Q: What does PBE give for monoclinic RhRu (P2/m)?
A: The mean Rh-site bond distance (CN = 12) is 2.703 Å.